An O atom (bonded to O and Si of the surface) of adsorbed atomic O on low (α) cristobalite SiO2(101) with 4.9 Si-H per nm² (adsorbed at an areal density of 0.61/nm²) was studied in r2SCAN ΔSCF on r2SCAN+rVV10 geometries (remark: not checked against measurements; at best metastable, as a reacted form is lower; a bond of the surface opens), where its initial-state contribution to the O 1s core-level shift relative to O bonded to 2 H in gas-phase H2O equals 1.85 eV.